Q: What does r2SCAN give for tetragonal Co-Ni-Ga compound CoNi<sub>9</sub>Ga<sub>2</sub> (P4/mmm)?
A: The mean Co Bader volume is 10.3 Å³, the mean Ni Bader volume is 11.0 Å³ and the mean Ga Bader volume is 10.9 Å³.

Task: estimate the r2SCAN+rVV10 result for Tl3Hg2USe6 (C2/m).
Answer: mean Tl Bader volume 30.1 Å³, mean Hg Bader volume 24.7 Å³, mean U Bader volume 20.0 Å³ and mean Se Bader volume 30.6 Å³

Task: estimate the r2SCAN+U result for monoclinic indium neptunium bromide In<sub>2</sub>NpBr<sub>6</sub> (P2<sub>1</sub>/c).
Answer: mean In Bader volume 32.0 Å³, mean Np Bader volume 19.4 Å³ and mean Br Bader volume 40.2 Å³

Q: What does r2SCAN give for K3PtF7 (P4/mbm)?
A: The mean K Bader volume is 19.5 Å³, the mean Pt Bader volume is 12.1 Å³ and the mean F Bader volume is 15.2 Å³.

Task: estimate the r2SCAN result for LaIr4In (F-43m).
Answer: mean La Bader volume 18.1 Å³, mean Ir Bader volume 18.6 Å³ and mean In Bader volume 16.7 Å³

Q: What does r2SCAN+rVV10 give for monoclinic indium uranium selenide In<sub>2</sub>U<sub>3</sub>Se<sub>6</sub> (C2/m)?
A: The mean In Bader volume is 30.4 Å³, the mean U Bader volume is 21.8 Å³ and the mean Se Bader volume is 35.1 Å³.

Q: What does r2SCAN give for tetragonal Ba-Mg-Ag compound BaMg<sub>6</sub>Ag<sub>2</sub> (P4/mmm)?
A: The mean Ba Bader volume is 29.2 Å³, the mean Mg Bader volume is 18.7 Å³ and the mean Ag Bader volume is 41.3 Å³.

Q: What does r2SCAN give for cubic Sc-Pt-Zn compound ScPtZn<sub>2</sub> (Fm-3m)?
A: The mean Sc Bader volume is 10.4 Å³, the mean Pt Bader volume is 23.4 Å³ and the mean Zn Bader volume is 13.6 Å³.

Q: What does r2SCAN give for tetragonal beryllium gallium aluminum selenide BeGaAlSe<sub>4</sub> (I-4)?
A: The mean Be Bader volume is 2.5 Å³, the mean Ga Bader volume is 14.3 Å³, the mean Al Bader volume is 6.3 Å³ and the mean Se Bader volume is 33.5 Å³.

Task: estimate the r2SCAN result for monoclinic lanthanum yttrium oxide LaY<sub>7</sub>O<sub>12</sub> (C2/c).
Answer: mean La Bader volume 19.0 Å³, mean Y Bader volume 13.0 Å³ and mean O Bader volume 16.4 Å³

Q: What does r2SCAN give for orthorhombic lanthanum rhodium silicide La<sub>2</sub>RhSi (Amm2)?
A: The mean La Bader volume is 24.2 Å³, the mean Rh Bader volume is 26.6 Å³ and the mean Si Bader volume is 25.3 Å³.

Q: What does r2SCAN give for cubic La-Pd-Ga compound La<sub>4</sub>PdGa<sub>12</sub> (Im-3m)?
A: The mean La Bader volume is 21.8 Å³, the mean Pd Bader volume is 22.4 Å³ and the mean Ga Bader volume is 20.2 Å³.

Task: estimate the r2SCAN result for rhombohedral strontium rhenium oxide Sr<sub>3</sub>Re<sub>2</sub>O<sub>9</sub> (R-3m).
Answer: mean Sr Bader volume 15.7 Å³, mean Re Bader volume 9.3 Å³ and mean O Bader volume 12.3 Å³

Task: estimate the r2SCAN result for monoclinic iron palladium phosphide Fe<sub>3</sub>PdP<sub>8</sub> (P2/m).
Answer: mean Fe Bader volume 9.7 Å³, mean Pd Bader volume 14.2 Å³ and mean P Bader volume 14.7 Å³

Q: What does r2SCAN+rVV10 give for triclinic Hg<sub>2</sub>BrF<sub>2</sub> (P-1)?
A: The mean Hg Bader volume is 22.1 Å³, the mean Br Bader volume is 31.1 Å³ and the mean F Bader volume is 13.0 Å³.

Task: estimate the r2SCAN result for Cs2SbF5 (Cmcm).
Answer: mean Cs Bader volume 34.5 Å³, mean Sb Bader volume 20.2 Å³ and mean F Bader volume 16.3 Å³

Q: What does r2SCAN give for tetragonal Rh-Ti-Al compound Rh<sub>2</sub>TiAl (I4/mmm)?
A: The mean Rh Bader volume is 20.4 Å³, the mean Ti Bader volume is 9.0 Å³ and the mean Al Bader volume is 6.4 Å³.

Task: estimate the r2SCAN result for orthorhombic hafnium tantalum carbide Hf<sub>2</sub>TaC<sub>3</sub> (Pnma).
Answer: mean Hf Bader volume 10.8 Å³, mean Ta Bader volume 11.3 Å³ and mean C Bader volume 13.0 Å³

Task: estimate the r2SCAN result for rhombohedral AgCrS<sub>2</sub> (silver chromium disulfide) (R3m).
Answer: mean Ag Bader volume 20.8 Å³, mean Cr Bader volume 9.6 Å³ and mean S Bader volume 21.5 Å³

Task: estimate the r2SCAN+rVV10 result for monoclinic Ba-Pt-Cu compound Ba<sub>6</sub>Pt<sub>2</sub>Cu (C2/m).
Answer: mean Ba Bader volume 45.9 Å³, mean Pt Bader volume 43.9 Å³ and mean Cu Bader volume 41.0 Å³

Q: What does r2SCAN+rVV10 give for AlSb2Te2BrCl4 (C2/c)?
A: The mean Al Bader volume is 4.5 Å³, the mean Sb Bader volume is 25.5 Å³, the mean Te Bader volume is 36.1 Å³, the mean Br Bader volume is 30.9 Å³ and the mean Cl Bader volume is 32.5 Å³.

Task: estimate the r2SCAN result for monoclinic Mo-Ni-Pt compound Mo<sub>2</sub>Ni<sub>5</sub>Pt<sub>5</sub> (C2/m).
Answer: mean Mo Bader volume 12.2 Å³, mean Ni Bader volume 10.7 Å³ and mean Pt Bader volume 16.5 Å³

Q: What does r2SCAN+rVV10 give for monoclinic RbGeVTe<sub>3</sub> (P2<sub>1</sub>/m)?
A: The mean Rb Bader volume is 29.1 Å³, the mean Ge Bader volume is 20.6 Å³, the mean V Bader volume is 12.3 Å³ and the mean Te Bader volume is 41.2 Å³.

Task: estimate the r2SCAN+U result for monoclinic silver vanadium oxide Ag<sub>5</sub>V<sub>12</sub>O<sub>32</sub> (Cm).
Answer: mean Ag Bader volume 18.7 Å³, mean V Bader volume 6.7 Å³ and mean O Bader volume 13.7 Å³

Q: What does r2SCAN+rVV10 give for PbTe3 (I4/mmm)?
A: The mean Pb Bader volume is 27.7 Å³ and the mean Te Bader volume is 34.7 Å³.

Q: What does r2SCAN give for monoclinic Mg-Pd-Pt compound Mg<sub>2</sub>Pd<sub>5</sub>Pt<sub>5</sub> (C2/m)?
A: The mean Mg Bader volume is 5.1 Å³, the mean Pd Bader volume is 15.8 Å³ and the mean Pt Bader volume is 18.5 Å³.

Task: estimate the r2SCAN+rVV10 result for C22H24CoN4O8 (P-1).
Answer: mean N Bader volume 12.4 Å³, mean H Bader volume 4.7 Å³, mean Co Bader volume 9.3 Å³, mean C Bader volume 10.1 Å³ and mean O Bader volume 17.1 Å³

Task: estimate the r2SCAN+rVV10 result for AgPaI6 (C2/m).
Answer: mean Ag Bader volume 20.9 Å³, mean Pa Bader volume 20.8 Å³ and mean I Bader volume 46.0 Å³

Q: What does r2SCAN give for monoclinic Li<sub>3</sub>NbO<sub>4</sub> (trilithium niobate) (C2/m)?
A: The mean Li Bader volume is 3.0 Å³, the mean Nb Bader volume is 8.8 Å³ and the mean O Bader volume is 14.2 Å³.

Q: What does r2SCAN give for MoSnSb (Fddd)?
A: The mean Mo Bader volume is 17.0 Å³, the mean Sn Bader volume is 22.6 Å³ and the mean Sb Bader volume is 23.9 Å³.

Task: estimate the r2SCAN result for tetragonal AgCu<sub>2</sub>GeSe<sub>4</sub> (I-42m).
Answer: mean Ag Bader volume 22.3 Å³, mean Cu Bader volume 15.0 Å³, mean Ge Bader volume 16.5 Å³ and mean Se Bader volume 27.8 Å³

Task: estimate the r2SCAN result for rhombohedral Eu-Gd-Al compound Eu<sub>3</sub>GdAl<sub>8</sub> (R3m).
Answer: mean Eu Bader volume 20.4 Å³, mean Gd Bader volume 20.0 Å³ and mean Al Bader volume 21.8 Å³